1. Sc3AlO [Cmmm]: DFT-r2SCAN plasma energy ħω_p 2.59 eV, vF,rms 2.94 ×10⁵ m/s, bulk resistivity × electron mean free path 22.6 ×10⁻¹⁶ Ω m², lowest plasma frequency ωp 2.42 eV, largest principal plasma frequency 2.70 eV, resistivity–mean free path product along the best axis 19.8 ×10⁻¹⁶ Ω m²
2. tetragonal GaRuY2 [P4/mmm]: DFT-r2SCAN plasma energy ħω_p 4.84 eV, vF,rms 6.48 ×10⁵ m/s, bulk resistivity × electron mean free path 14.1 ×10⁻¹⁶ Ω m², lowest plasma frequency ωp 4.69 eV, largest principal plasma frequency 5.13 eV, resistivity–mean free path product along the best axis 13.3 ×10⁻¹⁶ Ω m²
3. tetragonal CuLaSi2Zn [I-4m2]: DFT-r2SCAN plasma energy ħω_p 3.66 eV, vF,rms 6.30 ×10⁵ m/s, bulk resistivity × electron mean free path 24.7 ×10⁻¹⁶ Ω m², lowest plasma frequency ωp 3.12 eV, largest principal plasma frequency 3.90 eV, resistivity–mean free path product along the best axis 23.0 ×10⁻¹⁶ Ω m²
4. cubic In2LiPt [Fm-3m]: DFT-r2SCAN plasma energy ħω_p 7.33 eV, vF,rms 12.6 ×10⁵ m/s, bulk resistivity × electron mean free path 11.9 ×10⁻¹⁶ Ω m²